First-principles data

Calculations on TiCoGe (P-62m) (+1.6% biaxial strain in the (0001) plane, other dimensions held) with PBEsol (remark: doubtful) yield a total energy per atom referenced to zero strain of 7.739 meV atom⁻¹.
With GFN1-xTB (tight binding), we obtain for Ti3CN2 (P-3m1) (under +1.5% shear between [0001] and [11-20]) a total energy per atom referenced to zero strain of 0.718 meV atom⁻¹ and a shear stress τ of 1.609 GPa.
With PET-OMAD-S (machine-learned potential), we obtain for monoclinic HfO2 (P2_1/c) ((010)-plane biaxial strain: -1%) a total energy per atom referenced to zero strain of 1.516 meV atom⁻¹ and a mean in-plane stress (negative in compression) of -2.176 GPa.
With PET-OMat-S (machine-learned potential), we obtain for Cd2Hg2S3Se (P3m1) ((10-10)-plane biaxial strain: +1%) a total energy per atom referenced to zero strain of 1.203 meV atom⁻¹ and a mean in-plane stress (negative in compression) of 0.703 GPa.
Calculations on TiO2 (P3_221) (biaxially strained by +1.6% in the (0001) plane, cell otherwise fixed) with PW91 yield a total energy per atom referenced to zero strain of 5.009 meV atom⁻¹ and a mean in-plane stress (negative in compression) of 2.485 GPa.
With PET-OMat-S (machine-learned potential), we obtain for GeCSi6 (R3) ((0001)-plane biaxial strain: -1%) a total energy per atom referenced to zero strain of 1.856 meV atom⁻¹ and a mean in-plane stress (negative in compression) of -1.768 GPa.
Calculations on ordered Si0.5Ge0.25Sn0.25 (P-4m2) (uniaxially strained by -1% along [001]) with MACE-MPA-0 (machine-learned potential) yield a total energy per atom referenced to zero strain of 0.478 meV atom⁻¹ and a uniaxial stress σ (positive in tension) of -0.615 GPa.
Calculations on AgLiCl2 (R-3m) (ε = +1% along [0001], all other strain components zero) with PBEsol yield a total energy per atom referenced to zero strain of 0.079 meV atom⁻¹ and a uniaxial stress σ (positive in tension) of 0.635 GPa.
With EAM (force field), we obtain for CoAg (P-6m2) (-2% uniaxial strain along [11-20]) a total energy per atom referenced to zero strain of 2.733 meV atom⁻¹ and a uniaxial stress σ (positive in tension) of -3.140 GPa.
With PET-OMat-S (machine-learned potential), we obtain for ordered ZnS0.5Te0.5 (P3m1) ((11-20)-plane biaxial strain: -0.75%) a total energy per atom referenced to zero strain of 0.793 meV atom⁻¹ and a mean in-plane stress (negative in compression) of -0.680 GPa.
Calculations on ordered CdSe0.4Te0.6 (I-4m2) (under +1.2% shear between [110] and [001]) with PBEsol yield a total energy per atom referenced to zero strain of 0.284 meV atom⁻¹ and a shear stress τ of 0.241 GPa.
Calculations on Fe9PtSn2 (Cmmm) (uniaxially strained by +2.4% along [100]) with MACE-MPA-0 (machine-learned potential) yield a total energy per atom referenced to zero strain of 3.623 meV atom⁻¹ and a uniaxial stress σ (positive in tension) of 3.274 GPa.